Calculated properties

PET-OMAD-S (machine-learned potential) gives orthorhombic SrScAlTeSe3 (Aem2) a ΔE_f of -1.3 eV per atom. LDA gives tetragonal TaRuNiAl (P4mm) an electronic density of states near the Fermi level (within about 0.2 eV) of 0.832 states/eV per atom and a Fermi velocity averaged over the Fermi surface of 3.427 10⁵ m/s. r²SCAN predicts that CdZnSi2As4 (I-4) (remark: without LO-TO splitting) has a maximum zone-center phonon frequency (no LO-TO splitting) of 394 1/cm. HSE06 predicts that Ti5GaAl4 (P4/mmm) has an electronic density of states near the Fermi level (within about 0.2 eV) of 0.569 states/eV per atom. PBEsol gives tetragonal Li2GaBS4 (I-4) an ε_s of 8. HSE06 gives CaNiPb (P4/nmm) a ΔE_f of -0.3 eV per atom. Experimentally, unstrained BeS (F-43m) has a band gap of 5.5 eV. HSE06 gives zincblende BeS (F-43m) ((110) biaxial strain, ε = +1.5%) a theoretical electronic band gap of 4.1 eV. r²SCAN predicts that rhombohedral Ba2AuCu (R3m) (uniaxial strain ∥ [1-100]: +2.4%) has an average Poisson strain of -0.713 %.